DFT results

Crystal & Space group & System & Theory & Remark & Result \\
\hline
the reaction Al(CH3CH(CH2)CH3)Cl* → Al(CH3CH(CH2)CH3)* + Cl* on Al/Co-terminated CoAl(110) & - & - & optB88-vdW//rev-vdW-DF2 & the same calculation in rev-vdW-DF2 missed its lab check & activation energy from the adsorbed reactant 0.19 eV \\
gas-phase dissociative electron attachment e⁻ + GaHMe2 → GaMe2⁻ + H & - & - & B2GP-PLYP-D3(BJ)//ωB97X-D3(BJ) & not checked against measurements & Eth (thermochemical, 0 K) 2.42 eV \\
Sr3Ge2N2 & #11 & at the r2SCAN equilibrium geometry, lattice constants ordered b < a < c & HSE06 + Boltzmann transport with a constant mean free path & not checked against measurements & [ρ(B) − ρ(0)]/ρ(0) (orbital, B ⊥ J, mean of three axes, Bλ = 100 T nm) 1.3 %; [ρ(B) − ρ(0)]/ρ(0) (orbital, B ⊥ J, mean of three axes, Bλ = 1000 T nm) 68 %; orbital contribution to the longitudinal magnetoresistance at Bλ = 100 T nm, averaged over x, y and z 1.1 %; orbital contribution to the longitudinal magnetoresistance at Bλ = 1000 T nm, averaged over x, y and z 54 % \\
HfF4(100) & - & ligand transfer F* + AlCl(CH3)2 → Cl* + AlF(CH3)2, which hands Cl to a top Hf atom (originally bonded to 6 F), A = 1.52 nm² per surface cell & r2SCAN+rVV10 & not checked against measurements & E_ads of the reactant prior to reaction (more negative = stronger binding) -1.85 eV; reaction energy from the separated reactants to the separated products 0.02 eV; energy of the adsorbed product state with respect to the separated reactants -1.81 eV; desorption energy of the product molecule 1.83 eV \\
bare Mo(110) & - & reaction [C2H5O]* + Mo(NtBu)2(NMe2)2 → NMe2* + [C2H5O]Mo(NtBu)2(NMe2) (Mo(NtBu)2(NMe2)2 = bis(tert-butylimido)bis(dimethylamido)molybdenum) at a full inhibitor layer of ethanol (bound by EtOH → C2H5O* + ½ H2; 5.9 per nm²), 1.54 nm² cell, gas at 10 Pa & transition-state theory on optB88-vdW//r2SCAN+rVV10 & not checked against measurements; the separated products may be too high; with estimated vibrations & log10 of the desorption rate constant of the gaseous product in s⁻¹ at 250 °C 10.9 \\
otherwise clean Si(001)-2×1, with one P atom just under the site & - & reaction Cl* + H* → HCl(g) (recombinative desorption) at the two atoms of one dimer (Si-Cl and Si-H), 2.36 nm² cell & r2SCAN+rVV10 & not checked against measurements & overall reaction energy, products separated 2.98 eV \\
NH2/NH3-terminated AlN(0001) (3:1, one ligand on every top Al) after NH2-to-Br exchange at 3.0 sites/nm² & - & removal of one surface atom as AlBr3(g), A = 1.00 nm² per surface cell & HSE06//r2SCAN+rVV10 & not checked against measurements; a rebuilt layer, which a real surface needn't reach; an upper bound; the polar slab has an unscreened field & energy cost of removal at the easiest site found, with any ligands abstracted from the surface 5.05 eV \\
two-atom system of uncharged Cr and Sr in free space & - & lowest state identified, atoms colliding head-on, vs. initial relative kinetic energy & scalar-relativistic Hartree-Fock & not checked against measurements & minimum interatomic separation R_min in a collision at 1000 eV 0.576 Å; minimum interatomic separation R_min in a collision at 3000 eV 0.3961 Å \\
gaseous MoCp2Br⁻ & - & anion of: bromobis(cyclopentadienyl)molybdenum & ωB97M-V//ωB97X-D3(BJ) & - & ground-state spin multiplicity (2S + 1) 1 \\
free-standing (110) slab of monoclinic (P21/c) ZrO2 with 8 cation layers & - & after in-plane lattice relaxation, areas referred to the as-cut slab, bare surfaces & r2SCAN+rVV10 & not checked against measurements & mean bond length in cation plane 1 from each surface, averaged over both sides 2.083 Å; mean bond length in cation plane 2 from each surface, averaged over both sides 2.138 Å; mean bond length in cation plane 3 from each surface, averaged over both sides 2.130 Å; mean bond length in cation plane 4 from each surface, averaged over both sides 2.136 Å \\
OH adsorbate on a clean bixbyite In2O3(111) slab & - & molecular adsorbate, areal density 0.56 nm⁻² & r2SCAN+rVV10 & - & d_min(O_ads-In_surf) 2.23 Å; largest change in oxygen-hydrogen bond length on adsorption -0.012 Å \\
strontium-doped tetragonal Hf0.5Zr0.5O2 (space group P42/nmc) with Sr on 3.12% of its cation sites and compensating vacancies on 1.56% of its O sites & - & Zr16Hf15SrO63 SQS supercell, one configuration, matched to the polar phase's (001) plane at 0% biaxial strain, own lowest-energy orientation & PBEsol & not checked against measurements; the tetragonal cell is distorted, and is tetragonal only on average & minimum pseudocubic lattice parameter 5.040 Å; intermediate pseudocubic lattice constant 5.091 Å; long-axis lattice parameter of the pseudocubic cell 5.253 Å \\
rhodium & #225 & Al_Rh + C_i defect complex, cell with 108 lattice sites, defect–defect distance 3.36 Å, 3 bridging host atoms, C 6-fold coordinated to Rh & r2SCAN & not checked against measurements & binding energy of the complex (positive if association is favoured) 0.111 eV \\
substitutional N on the O site in amorphous In-Zn-O (In:Zn = 5:1) & - & - & r2SCAN & a learned potential made the glass; not checked against measurements, and a related check on crystals missed; the sites that gave a value needn't be typical & site-to-site standard deviation of the oxygen vacancy filling energy (from ½N2, charge +2 → -1, EF at the conduction band minimum) 0.50 eV; site-to-site standard deviation of the oxygen vacancy filling energy (from ½N2, charge 0 → -1, EF at the conduction band minimum) 0.68 eV \\
W(110) (clean surface) & - & C atom (in C4H4; bonded to H and C, and to 3 W of the surface) of reacted thiophene (split into C4H4 (on W) and S (on W)), areal coverage of 0.88 per square nanometer & PBEsol ΔSCF on r2SCAN+rVV10 geometries & not checked against measurements; other products may be lower & core-level C 1s binding-energy shift (relative to C bonded to H, C and S in gaseous thiophene, after adding the adsorbate-free surface's work function) -1.97 eV \\
V_O near the a-HfO2/a-InGaZnO4 interface & - & 1.1 Å into the amorphous HfO2 from interface 1, total charge 0, reaction: the O vacancy + H2 → 2 H on its cations & r2SCAN+rVV10 & one path at one site in one model; may include a change elsewhere in the stack; not checked against measurements & relative energy of the final state (zero: separated neutral site and H2 gas molecule) -1.69 eV \\
Ru(0001) with a quarter monolayer of atomic oxygen adsorbed at hcp hollows in a (2×2) arrangement & - & intact adsorbed pyridine, areal coverage of 0.99 per square nanometer & r2SCAN on r2SCAN+rVV10 geometries & - & work function after adsorption 3.83 eV \\
the aqueous conversion of [Hg(SO4)(H2O)5] (octahedral, singlet, ligand bound by 1 sulfuryl O) to [Hg(SO4)(H2O)4] (trigonal bipyramidal, singlet, ligand bound by 1 sulfuryl O) & - & balanced by liquid water; ligand, in any protonation state: sulfate & ωB97M-V/SMD//B3LYP-D4 with no outer waters & not checked against measurements & standard Gibbs energy difference (products − reactants) at 25 °C 3.0 kJ/mol \\
P21/c monoclinic phase of HfO2 with Gd dopants at 6.25% of cation sites and charge-neutralizing O vacancies at 1.56% of sites & - & Hf30Gd2O63 SQS supercell, one configuration, matched to the polar phase's (111) plane at +2% biaxial strain, own lowest-energy orientation & r2SCAN+rVV10 & - & average Bader charge of Gd 2.20 e; average Bader charge of Hf 2.71 e; average Bader charge of O -1.36 e \\
a-InGaZnO4 (cooling rate 3 K/ps) & - & Ga atom (bonded to 6 O; 3.91 Å from the defect) at an O vacancy (charge +2; the missing O was bonded to 1 In, 1 Ga and 1 Zn; nearest metals Ga at 2.2 Å, In at 2.3 Å, Zn at 2.3 Å, Zn at 2.7 Å and Zn at 3.2 Å) & LAK on r2SCAN geometries & such values missed their lab check; a learned potential made the glass & gallium-71 quadrupolar coupling C_Q 8.9 MHz \\
otherwise H-covered Si(110) & - & reaction SiF4(g) → SiF3* + F* (dissociative adsorption) at two bonded surface atoms (bare Si and bare Si), 1.25 nm² cell & r2SCAN+rVV10 & its k-points omit Γ, so the gap may be too wide & pre-reaction HOMO level of the slab relative to E_vac -5.14 eV; pre-reaction slab LUMO (vs. vacuum) -4.16 eV \\
gaseous InBr3 & - & name: indium tribromide & ωB97M-V//ωB97X-D3(BJ) & - & positive-ion energy change on relaxing from the neutral's geometry -0.76 eV; E(anion//anion) − E(anion//neutral) -1.21 eV \\
magnesium oxide & #225 & - & r2SCAN & - & Bader charge of Mg (on the site beside 6 O) 1.67 e; Bader charge of O (on the site beside 6 Mg) -1.67 e \\
an isolated pair of neutral Ga and Ge atoms & - & lowest electronic state found, relative to the separate atoms & scalar-relativistic LDA & not checked against measurements & E_int at R = 0.6 Å 860.3 eV; E_int at R = 0.7 Å 502.3 eV; E_int at R = 0.8 Å 292.9 eV; E_int at R = 0.9 Å 168.9 eV; E_int at R = 1 Å 100.4 eV; E_int at R = 1.1 Å 61.20 eV \\
titanium disilicide & #63 & W-on-Si substitution, Si site, Wyckoff 4c, nearest neighbor Si, dNN = 2.51 Å & PBEsol & not checked against measurements & formation energy above that of the most favorable W site, at the Ti-rich extreme where the formation energy of a native defect falls to zero 0.36 eV; formation energy above that of the most favorable W site, at the Si-rich extreme where the formation energy of a native defect falls to zero 3.90 eV; E_f − E_f,min for W sites at mid-range chemical potentials 2.00 eV \\
gas-phase reaction ZnFCl → ZnF + Cl & - & - & ωB97M-V//PBE0-D3(BJ) & - & bond dissociation enthalpy at 298 K 429.2 kJ/mol; Gibbs free energy of reaction at 298 K and 1 bar 391 kJ/mol; Gibbs free energy of reaction at 500 K and 1 bar 364 kJ/mol; Gibbs free energy of reaction at 700 K and 1 bar 338 kJ/mol \\
bare anatase TiO2(001) & - & etch step CF4(g) → CF3 (on 1 O and 1 Ti) + F (on 1 Ti) (CF4 breaking its C-F bond), A = 1.28 nm² per surface cell & r2SCAN+rVV10 & the saddle covers only a later part of the step & r(F-C) at the TS, bond broken 1.94 Å; lower bound on the barrier's imaginary frequency along the reaction coordinate at the transition state 334 1/cm \\
pristine RuAl (110) facet & - & surface Al atom (bonded to 6 Ru and 4 Al, and to C of the adsorbate; level with the adsorbate-free surface's top heavy atom) beside reacted ZnMe2 (split into CH3Zn (on Ru) and CH3 (on Al and Ru)), areal coverage of 1.00 per square nanometer & r2SCAN ΔSCF on r2SCAN+rVV10 geometries & its lab check passed, but had no case like this; other products may be lower & Al 2p3/2 CLS relative to the substrate component 0.69 eV; Al 2p3/2 XPS shift due to initial-state effects, measured from the substrate's own peak 0.76 eV; final-state contribution to the Al 2p3/2 core-level shift relative to the substrate peak -0.07 eV \\
gaseous V(O)Me3 & - & name: trimethyloxovanadium & ωB97M-V//ωB97X-D3(BJ) & not checked against measurements & IE_v 10.27 eV; adiabatic ionization energy (AIE) including structural rearrangement of the cation 7.36 eV; vertical electron affinity 1.07 eV; electron affinity (adiabatic) 1.65 eV \\
the aqueous equilibrium [RuO4] + H2O ⇌ [RuO4(OH)]⁻ + H⁺ & - & - & PBE0-D3(BJ)/SMD//B3LYP-D4 with 12 explicit outer waters & the same calculation in ωB97M-V/SMD missed its lab check; the method's mean absolute error on like measurements is 2.2 log units; a relaxation didn't converge & acidity constant pK_a at 25 °C 14.6 \\
an O vacancy near the interface of amorphous Al2O3 on β-Ga2O3(-201) & - & 1.1 Å into the amorphous Al2O3 from interface 1, total charge 0, reaction: the O vacancy + H2 → 2 H on its cations & r2SCAN & one path at one site in one model; not checked against measurements & activation barrier in the forward direction 0.37 eV; reverse activation energy 2.62 eV; ΔE = E_final − E_initial -2.25 eV \\
hydroxylated α-Al2O3(0001), with 15.3 bridging OH per nm² & - & reaction O-SiMe2(NMe2)* + H2O → O-SiMe2(OH)* + HNMe2 (co-reactant's ligand exchange; following O-H* + SiMe2(NMe2)2 → O-SiMe2(NMe2)* + HNMe2; the grafted Si is bonded to one O of the surface), 1.37 nm² cell & r2SCAN+rVV10 & - & ΔZPE‡ (transition state minus adsorbed state) -0.02 eV; ΔZPE of the transition state relative to the separated reactants 0.07 eV; change in the pre-reaction adsorption energy on including ZPE 0.09 eV; ΔE_ZPE of the overall reaction, from separated reactants to separated products 0.15 eV \\